monoclinic AgSn2Br5 in C2/c / optB88-vdW (remark: doubtful: it includes the strain energy of another functional's geometry) / enthalpy of formation: -0.94 eV atom⁻¹